First-principles data

Q: What does r²SCAN give for MgCuGa [No. 63]?
A: The heat of formation is -0.23 eV atom⁻¹.

Task: estimate the VASP (PBEsol with hybrid band edges) result for Ge grown at 400 °C and doped with Al to 10^18 cm⁻³.
Answer: log10 p (cm^-3) 18.00, acceptor depth 0.00694 eV and supersaturation in energy terms -0.486 eV

Task: estimate the r2SCAN ΔSCF with a full core hole result for the oxygen-bridged dimer H3C–Si–O–Si(O)–CH3.
Answer: ΔBE(Si 2p, left atom) 1.17 eV and right-atom Si 2p core level shift 1.69 eV

Task: estimate the r²SCAN result for GeSi3O8 [P3221].
Answer: volume per atom 12.8 Å³ per atom

Task: estimate the VASP (PBEsol, Makov-Payne) result for three-coordinate oxygen vacancy neighboring titanium and magnesium in HfO2 at a relative chemical potential Δμ(O) of −2 eV (remark: Fermi level 2 eV below the conduction edge).
Answer: E_form 1.81 eV

Task: estimate the DD-r2SCANH with spin-orbit coupling result for CsGaS2-mC16 [C2/c].
Answer: calculated energy gap 5.57 eV

In the lab, AlSb (F-43m) shows an ionisation energy of 5.2 eV. In the lab, AlSb (zincblende, F-43m) shows an electron affinity of 3.65 eV.
Q: What does HSE06, with the vacuum from r2SCAN+rVV10 give for the (10-10) face of wurtzite AlSb?
A: The IP (HSE06) is 5.11 eV and the EA (HSE06) is 3.47 eV.

Q: What does r2SCAN+rVV10 give for AgGeCl3 [No. 146]?
A: The volume per atom is 31.5 Å³ per atom.